First-principles data

When an O atom (bonded to 4 In; 2.98 Å from the defect) at an O vacancy with one H 2.5 Å away (charge -1; as H on metal; the missing O was bonded to 2 In, 1 Ga and 1 Zn; the metals nearest to the vacant site are In at 1.6 Å, Ga at 1.7 Å, Zn at 2.3 Å, In at 2.6 Å and In at 3.5 Å) in a-In–Ga–Zn–O with cation ratio In:Ga:Zn = 2:3:1 is calculated with LAK on r2SCAN geometries (remark: such values missed their lab check; a learned potential made the glass; metals trap two of the electrons, and in HSE06 such forms are almost never as stable as charge +1), the nuclear quadrupole coupling constant C_Q of ¹⁷O is -2.06 MHz. We ran DD-PBE0 on HSE06 geometries on an In-vacancy complex in diamond-cubic germanium (at the measured lattice, charge -2, spin 1/2, about C2h symmetry, nucleus: Ge with 3 Ge at 2.46 to 2.49 Å and 1 In at 2.83 Å, 3.74 Å from the atom with the most spin, mean of 2 alike) (remark: probably depends on the cell's size; sensitive to the k-mesh) and found that its Voronoi spin population of the atom is 0.001 electrons. We ran r2SCAN meta-GGA on an O atom (bonded to 3 Ga; 2.78 Å from the defect) at interstitial H (charge -1; as H on metal; nearest metals Ga at 1.7 Å, Zn at 1.9 Å, Ga at 2.5 Å, Ga at 2.6 Å and Ga at 3.2 Å) in a-In–Ga–Zn–O with cation ratio In:Ga:Zn = 1:4:1 (remark: not checked against measurements; a learned potential made the glass; usually not the lowest form at this charge; without the cell's charged background, about 0.2 eV higher per unit of positive charge; with the core hole its sign may differ) and found that its initial-state oxygen 1s core-electron binding energy minus its mean value in the film without defects is -0.10 eV and its initial-state ΔBE(O 1s) vs. the same atom without the defect is 0.29 eV. When Ag substituting for Zn in sphalerite (zinc sulfide) (most favourable atomic arrangement for each defect charge) is calculated with HSE06 hybrid DFT (remark: not checked against measurements), the (0/1+) charge transition level above the VBM is 0.01 eV, the pressure coefficient of the (+1/0) transition level relative to the valence band maximum is -11 meV/GPa and the pressure dependence of the (+1/0) level depth below E$_C$, d(E$_C$ − E$_T$)/dP is 74 meV/GPa. We ran r2SCAN+rVV10 on the reaction O-Al(OH)(OiPr)* + H2O → O-Al(OH)2* + iPrOH (co-reactant's ligand exchange; following O-H* + AlMe2(OiPr) → O-AlMe(OiPr)* + CH4 and then O-AlMe(OiPr)* + H2O → O-Al(OH)(OiPr)* + CH4; the grafted Al is bonded to one O and one OH of the surface) on α-cristobalite SiO$_2$(101) slab with 4.9 single Si–OH groups per square nanometer of surface (computational cell spanning 1.63 nm^2) (remark: not checked against measurements) and found that its initial-state adsorption energy ΔE$_{ads}$ (negative if energetically favourable) is -1.05 eV, its E(separated products) − E(separated reactants) is 0.17 eV, its ΔE$_{rxn}$ from separated reactants to products still adsorbed on the surface is -0.85 eV and its E$_{des}$ of the gas-phase product is 1.02 eV. We ran optB88-vdW//rev-vdW-DF2 on the elementary step CH$_3$OH* → CH$_2$OH* + H* on CH$_2$CHCH$_2$-covered Ir(211) with 1.8 preadsorbed CH$_2$CHCH$_2$ per nm² (periodic surface cell of 1.09 square nanometres) (remark: the same calculation in rev-vdW-DF2 missed its lab check on clean surfaces' barriers) and found that its E$_a$ from the adsorbed reactant is 0.61 eV, its transition-state energy relative to the separately adsorbed products is 1.29 eV and its TS energy shift, covered minus clean surface, gas-referenced is 0.20 eV. We ran HSE06 hybrid DFT on Al substituting for Hf next to N substituting for O in ferroelectric orthorhombic hafnium oxide (charge +1, spin 1/2, on the O site with 3 Hf at a mean 2.10 Å, about C1 symmetry, nucleus: O with 1 N at 1.41 Å and 2 Hf at 2.15 to 2.27 Å, 1.41 Å from the atom with the most spin) (remark: the electron may be partly the host's own) and found that its isotropic part of the ¹⁷O hyperfine tensor is -7.80 MHz, its ¹⁷O dipolar hyperfine coupling T (A∥ = a$_{iso}$ + 2T) is -18.8 MHz, its electric quadrupole interaction constant eQV_zz/h of O-17 is -11.9 MHz, its η$_{EFG}$ is 0.56, its Voronoi spin population of the atom is 0.096 electrons and its s contribution to the site's PAW-sphere spin magnetisation is 0.001 electrons. When the aqueous cleavage of the B-O bond of BF$_2$-OSi(OH)$_3$ (a cluster model of borosilicate glass) by OH⁻ with N(CH$_3$)$_4$⁺ (3 extra explicit H2O, [preassociated etchant] = 1 M, associative mechanism) is calculated with ωB97M-V/C-PCM//B3LYP-D4 (remark: this method missed its lab check), the Gibbs free energy of the reactant complex relative to the separated reactants at 25 °C is -40.5 kJ mol⁻¹, the relative Gibbs energy of intermediate 1 (adduct, 25 °C, separated reactants = 0) is -131.3 kJ mol⁻¹, the Gibbs energy ΔG at 25 °C of transition state 2 (3 hydrogen transfers) referenced to infinitely separated reactants is -7.2 kJ mol⁻¹, the second-intermediate free energy referenced to the free reactants (adduct, 25 °C) is -26.0 kJ mol⁻¹, the ΔG‡ for B-O bond cleavage via TS3 measured from the separated reactants at 25 °C is -30.1 kJ mol⁻¹ and the ΔG(separated reactants → product complex) at 25 °C is -122.6 kJ mol⁻¹.